gas-phase ligand exchange CoCl2 + SiH3N(CH3)2 → Co(N(CH3)2)Cl + SiH3Cl
functional: collision-limit rate theory on PW6B95-D3(BJ)//ωB97X-D3(BJ)
remark: not checked against measurements; no saddle was found, and the real rate may be far lower
upper limit to log₁₀ k at 100 °C (high-pressure limit, k in cm³ molecule⁻¹ s⁻¹): -13.8
upper limit to log₁₀ k at 200 °C (high-pressure limit, k in cm³ molecule⁻¹ s⁻¹): -12.7
upper limit to log₁₀ k at 300 °C (high-pressure limit, k in cm³ molecule⁻¹ s⁻¹): -12.0
upper limit to log₁₀ k at 400 °C (high-pressure limit, k in cm³ molecule⁻¹ s⁻¹): -11.5

the gas-phase protolysis MoOCl3 + H2O2 → MoO(OOH)Cl2 + HCl
functional: collision-limit rate theory on PW6B95-D3(BJ)//ωB97X-D3(BJ)
remark: the same calculation in ωB97M-V missed its lab check on rates; no saddle was found, and the real rate may be far lower; a second search found a slower path, over a saddle
upper limit to log₁₀ k at 100 °C (high-pressure limit, k in cm³ molecule⁻¹ s⁻¹): -9.7
upper limit to log₁₀ k at 200 °C (high-pressure limit, k in cm³ molecule⁻¹ s⁻¹): -9.8
upper limit to log₁₀ k at 300 °C (high-pressure limit, k in cm³ molecule⁻¹ s⁻¹): -9.9
upper limit to log₁₀ k at 400 °C (high-pressure limit, k in cm³ molecule⁻¹ s⁻¹): -10.0